First-principles data

rev-vdW-DF2 predicts that B4BiP2Sb (space group P-4m2) has a lowest Γ-point phonon frequency excluding acoustic modes (imaginary reported as negative) of 89.75 cm^-1.
DFT (PBEsol) gives SrGeF6 (strontium hexafluorogermanate) (space group Fm-3m) (-2.4% equibiaxial strain in (111)) a lowest Γ-point phonon frequency excluding acoustic modes (imaginary reported as negative) of -41.77 cm^-1, a mean clamped-ion dielectric constant of 1.884, a mean long-wavelength refractive index of 1.373 and an optical birefringence (extraordinary minus ordinary) of 0.010.
r²SCAN+D3(BJ) gives 1T-titanium disulphide (+3.38% [11-20]/[1-100] shear strain) a lowest Γ-point phonon frequency excluding acoustic modes (imaginary reported as negative) of 135.7 cm^-1.
SevenNet-l3i5 (machine-learned potential) gives AlV5 (space group Cmmm) a lowest Γ-point phonon frequency excluding acoustic modes (imaginary reported as negative) of 123.0 cm^-1.
DFT (PBEsol) predicts that AlB2N3 (space group P3m1) (at 5 GPa) has a lowest Γ-point phonon frequency excluding acoustic modes (imaginary reported as negative) of 233.8 cm^-1, an orientation-averaged phonon thermal conductivity at room temperature of 147.6 W m-1 K-1, a phonon thermal conductivity κph in the plane normal to c at room temperature of 169.9 W m-1 K-1, a phonon thermal conductivity along the c-axis at room temperature of 102.8 W m-1 K-1 and an isotopically pure lattice thermal conductivity κ_pure at room temperature, averaged over x, y and z of 159.9 W m-1 K-1.
DFT-LDA predicts that B2 cobalt monoaluminide (+2% equibiaxial strain in (111)) has a lowest Γ-point phonon frequency excluding acoustic modes (imaginary reported as negative) of 316.9 cm^-1.
DFT (PBEsol) gives scheelite SrWO4 (space group I41/a) (+0.75% uniaxial strain along [110]) a lowest Γ-point phonon frequency excluding acoustic modes (imaginary reported as negative) of 69.61 cm^-1, a mean clamped-ion dielectric constant of 3.620 and a mean long-wavelength refractive index of 1.903. When unstrained SrWO4 (scheelite, I41/a) is measured, the refractive index is 1.8678 (single crystal, at 808 nm, along c, minimum deviation prism).
DFT (PBEsol) gives Ir2Si (space group Fm-3m) a lowest Γ-point phonon frequency excluding acoustic modes (imaginary reported as negative) of 160.2 cm^-1, a dimensionless electron–phonon coupling λel-ph of 0.506 and an electron mean free path at room temperature of 7.511 nm.
SevenNet-l3i5 (machine-learned potential) predicts that In5Al2As4Bi3 (space group R3m) has a lowest Γ-point phonon frequency excluding acoustic modes (imaginary reported as negative) of 16.81 cm^-1.
r2SCAN meta-GGA predicts that Be5NbO6 (space group C2/m) has a lowest Γ-point phonon frequency excluding acoustic modes (imaginary reported as negative) of -436.6 cm^-1.
r2SCAN meta-GGA gives AlAsBi3Ga3 (space group Pm) a lowest Γ-point phonon frequency excluding acoustic modes (imaginary reported as negative) of 30.25 cm^-1.
PET-OMAD-S (machine-learned potential) gives AsInSeZn (space group R3m) a lowest Γ-point phonon frequency excluding acoustic modes (imaginary reported as negative) of 45.01 cm^-1.
GFN1-xTB (tight binding) predicts that TiSe2 (titanium(IV) selenide) (space group Fd-3m) has a lowest Γ-point phonon frequency excluding acoustic modes (imaginary reported as negative) of 60.64 cm^-1.
HSE06+D3(BJ) predicts that HfSe2Te2Ti (space group P3m1) has a lowest Γ-point phonon frequency excluding acoustic modes (imaginary reported as negative) of 32.74 cm^-1.
DFT (PBEsol) predicts that Al5As2P3 (space group R3m) (+1.5% equibiaxial strain in (0001)) has a lowest Γ-point phonon frequency excluding acoustic modes (imaginary reported as negative) of 59.27 cm^-1, a mean clamped-ion dielectric constant of 8.840, a mean long-wavelength refractive index of 2.973 and an optical birefringence (extraordinary minus ordinary) of -0.030.
DFT (PBEsol) predicts that In2NbO8Ta (space group P2) (+0.75% equibiaxial strain in (010)) has a lowest Γ-point phonon frequency excluding acoustic modes (imaginary reported as negative) of 109.8 cm^-1, a mean clamped-ion dielectric constant of 5.171 and a mean long-wavelength refractive index of 2.274.
GAM gives Al2In3PSb4 (space group R3m) a lowest Γ-point phonon frequency excluding acoustic modes (imaginary reported as negative) of 30.35 cm^-1.
PET-OMAD-S (machine-learned potential) predicts that Hg2Mg3SSe4 (space group R3m) has a lowest Γ-point phonon frequency excluding acoustic modes (imaginary reported as negative) of 17.99 cm^-1.
r2SCAN meta-GGA predicts that Sr2CuO3 (distrontium copper trioxide) (space group Immm) has a lowest Γ-point phonon frequency excluding acoustic modes (imaginary reported as negative) of 120.0 cm^-1.
MACE-MPA-0 (machine-learned potential) predicts that Ru3W4 (space group R3m) has a lowest Γ-point phonon frequency excluding acoustic modes (imaginary reported as negative) of 74.11 cm^-1.
PET-OMAD-S (machine-learned potential) gives C2CrN4Nb4V (space group Cm) (+1.5% equibiaxial strain in (100)) a lowest Γ-point phonon frequency excluding acoustic modes (imaginary reported as negative) of 162.6 cm^-1.
DFT (PBEsol) gives Al2GaP3 (space group Imm2) a lowest Γ-point phonon frequency excluding acoustic modes (imaginary reported as negative) of 111.9 cm^-1, an orientation-averaged phonon thermal conductivity at room temperature of 39.03 W m-1 K-1 and an isotopically pure lattice thermal conductivity κ_pure at room temperature, averaged over x, y and z of 39.88 W m-1 K-1.
MACE-MPA-0 (machine-learned potential) predicts that Mn3Pt (space group P63/mmc) (on the lattice of Mn3Pb) has a lowest Γ-point phonon frequency excluding acoustic modes (imaginary reported as negative) of 45.04 cm^-1.
GFN1-xTB (tight binding) predicts that BIn3N4 (space group P-43m) has a lowest Γ-point phonon frequency excluding acoustic modes (imaginary reported as negative) of 100.3 cm^-1.
HSE06 hybrid DFT gives C4SiTiV2 (space group P3m1) (+2.25% [0001] uniaxial strain, lateral dimensions fixed) a lowest Γ-point phonon frequency excluding acoustic modes (imaginary reported as negative) of 106.1 cm^-1.
DFT (PBEsol) predicts that CHfSW (space group P-6m2) has a lowest Γ-point phonon frequency excluding acoustic modes (imaginary reported as negative) of 58.43 cm^-1.
Hartree-Fock+SOC gives Ge3N2O3 (space group Cmcm) (remark: doubtful: it relaxed to a cell whose proportions differ from the given one's by over 8%) a lowest Γ-point phonon frequency excluding acoustic modes (imaginary reported as negative) of 98.05 cm^-1.
r2SCAN meta-GGA predicts that Mo8Ta (space group I4/mmm) (at 3 GPa) has a lowest Γ-point phonon frequency excluding acoustic modes (imaginary reported as negative) of 129.0 cm^-1.
DFT-LDA gives indium monoantimonide-I (+3.6% [110] uniaxial strain, lateral dimensions fixed) a lowest Γ-point phonon frequency excluding acoustic modes (imaginary reported as negative) of 166.8 cm^-1.
DFT (PBEsol) gives BBiS4Sr (space group C2/m) (-1.2% equibiaxial strain in (100)) a lowest Γ-point phonon frequency excluding acoustic modes (imaginary reported as negative) of 14.06 cm^-1, a mean clamped-ion dielectric constant of 8.017 and a mean long-wavelength refractive index of 2.831.
MACE-MPA-0+D3(BJ) (machine-learned potential) gives GaCl (gallium(I) chloride) (space group C2/m) (+2.4% [100]/[010] shear strain) (remark: doubtful: it relaxed to a cell whose proportions differ from the given one's by over 8%) a lowest Γ-point phonon frequency excluding acoustic modes (imaginary reported as negative) of 74.73 cm^-1.
EAM (force field) predicts that Co3Cu (space group I4/mmm) has a lowest Γ-point phonon frequency excluding acoustic modes (imaginary reported as negative) of 195.4 cm^-1.